Simulation summary

Q: What does r2SCAN meta-GGA give for tetragonal Ba₅SrZn₄ (P4/mmm, No. 123)?
A: The ε″ (interband, 3 eV) is 3.0 and the ε″ (interband, 5 eV) is 2.5.

Q: What does r2SCAN meta-GGA give for La2Pd5Zn (I4mm)?
A: The ε″ (interband, 0.5 eV) is 39, the ε″ (interband, 0.75 eV) is 37, the ε″ (interband, 1 eV) is 34, the ε″ (interband, 1.25 eV) is 33, the ε″ (interband, 1.5 eV) is 24 and the ε″ (interband, 2 eV) is 15.

Task: estimate the r2SCAN meta-GGA result for orthorhombic Ba₃Cu₃Ga₈ (Immm, No. 71).
Answer: ε″ (interband, 3 eV) 14 and ε″ (interband, 5 eV) 6.1

Task: estimate the r2SCAN meta-GGA result for MgSi (Cmcm).
Answer: ε″ (interband, 0.5 eV) 16, ε″ (interband, 0.75 eV) 8.8, ε″ (interband, 1 eV) 6.2, ε″ (interband, 1.25 eV) 6.0, ε″ (interband, 1.5 eV) 7.3 and ε″ (interband, 2 eV) 14